DFT results

Compound & Space group & Functional & Result \\
\hline
Y3Pd12Ag intermetallic & P4/mmm, No. 123 & r2SCAN meta-GGA & mean imaginary dielectric constant ε₂ due to interband transitions at wavelengths of 800 to 2500 nm 23 \\
SrMn(SO4)2 & R-3 & r2SCAN+U & effective mass of conduction electrons within the a–b plane 0.85 m₀; electron effective mass along c 0.91 m₀ \\
YNiPd2Ga4 intermetallic & R-3m, No. 166 & r2SCAN meta-GGA & V/N 16.4 A^3/atom \\
Cu2MnSnTeSe3 & Cm & HSE06 hybrid DFT & theoretical E_gap 0.83 eV \\
francium rhodium chloride (Fr3RhCl6) & C2/m, No. 12 & r2SCAN+rVV10 shifted to the HSE06 gap & long-wavelength limit of the optical refractive index n_∞ 1.78; clamped-ion dielectric permittivity ε(∞) 3.18; 589 nm refractive index 1.82; zero-frequency electronic birefringence Δn(0) 0.013; birefringence at 589 nm 0.016; Abbe number (ν_d) 27 \\
Fe2BaGeN2 & P21/m, No. 11 & r2SCAN meta-GGA & average Bader charge of Ba 1.50 e; average Bader charge of Fe 0.65 e; average Bader charge of Ge -0.39 e; average Bader charge of N -1.20 e \\
TiTa2Pt intermetallic & Ama2, No. 40 & r2SCAN meta-GGA & worst-axis resistivity scaling figure of merit ρ_0 × λ 19.9 ×10⁻¹⁶ Ω m² \\
Hf4MnPd intermetallic & P4/mmm, No. 123 & r2SCAN meta-GGA & average Bader charge of Hf 0.66 e; average Bader charge of Mn -0.76 e; average Bader charge of Pd -1.50 e \\
thallium samarium terbium sulfide (Tl3Sm2TbS6) & C2/m, No. 12 & r2SCAN+rVV10 & distance between the nearest terbium and sulfur atoms 2.76 angstrom; distance between the nearest samarium and sulfur atoms 2.80 angstrom; distance between the nearest thallium and sulfur atoms 3.21 angstrom \\
BaPdAg2In4 intermetallic & R-3m, No. 166 & r2SCAN meta-GGA & CIE 1976 lightness 81; color coordinate a* 1; CIELAB b* (+ yellow, − blue) 4; chroma in the CIE L*a*b* colour space 4 \\
NaU(SO4)2·H2O & P3221, No. 154 & r2SCAN+U & EFG V_zz (Na) -0.69 ×10²¹ V/m²; asymmetry parameter η of the Na EFG tensor 0.02; modulus of the sodium nuclear quadrupole coupling e²Qq/h 1.74 MHz; highest ν_NQR(Na) 0.872 MHz; EFG V_zz (H) 4.14 ×10²¹ V/m²; asymmetry parameter η of the H EFG tensor 0.12 \\
Ni5Ir4 & I4/mmm & r2SCAN meta-GGA & elastic constant C11 482 GPa; elastic constant C12 160 GPa; elastic constant C13 208 GPa; elastic constant C33 369 GPa; elastic constant C44 173 GPa; elastic constant C66 100 GPa \\
Ga4SnO8 & C2/m & r2SCAN meta-GGA & average Bader charge of Ga 1.99 e; average Bader charge of Sn 2.60 e; average Bader charge of O -1.32 e \\
cadmium aluminum neptunium oxide (CdAlNpO6) & P-31c, No. 163 & r2SCAN meta-GGA & effective mass of electrons 21.00 m₀ \\
CsEr2Ag3Te5 & Cmcm & r2SCAN+rVV10 & VBM-referenced center of mass of the occupied Te 5s partial DOS -11.24 eV; per-atom electron population of the occupied Te(5p) states 4.8; VBM-referenced center of mass of the occupied Te 5p partial DOS -2.62 eV \\
Ba2Au4InBi3 & P-4m2 & r2SCAN+rVV10 & worst-axis resistivity scaling figure of merit ρ_0 × λ 64.5 ×10⁻¹⁶ Ω m² \\
sodium indium oxide (Na5InO4) & Pmmn, No. 59 & r2SCAN meta-GGA & theoretical E_gap 2.34 eV \\
Ca4Au3In intermetallic & Pmm2, No. 25 & r2SCAN meta-GGA & Ca 3d partial density of states at the Fermi level per eV per Ca atom 0.47; Au 5d partial density of states at the Fermi level per eV per Au atom 0.041; In 5s partial density of states at the Fermi level per eV per In atom 0.028; In 5p partial density of states at the Fermi level per eV per In atom 1.03 \\
PdPtAu2 & R3m & r2SCAN meta-GGA & bare plasma frequency ω_pl 6.24 eV; √⟨v_F²⟩ 6.83 ×10⁵ m/s; figure of merit ρ_0λ 9.21 ×10⁻¹⁶ Ω m²; ω_p,min 5.32 eV; largest principal plasma frequency 6.65 eV; ρ × λ (best axis) 7.61 ×10⁻¹⁶ Ω m² \\
lithium manganese titanium oxide (Li3Mn3TiO8) & P-1, No. 2 & r2SCAN+U & theoretical smallest direct band-gap energy E_g,dir 1.68 eV \\
Cu2Au3Al2 intermetallic & Immm, No. 71 & r2SCAN meta-GGA & Re ε_r at 633 nm wavelength -5.7; imaginary part of the dielectric function at 633 nm 20 \\
calcium gallium phosphide (Ca3Ga2P4) & Pnnm, No. 58 & r2SCAN meta-GGA & bulk modulus of elasticity 53.6 GPa \\
Mg5AgGa2 intermetallic & Pbam, No. 55 & r2SCAN meta-GGA & Re ε_r at 633 nm wavelength -29; imaginary part of the dielectric function at 633 nm 24 \\
LaWBO6 & P21 & r2SCAN + spin-orbit coupling & spin splitting of the valence band 0.00 meV; coefficient α of the SOC-induced valence-band spin splitting 0.09 eV Å; SOC-induced conduction-band spin splitting 19 meV \\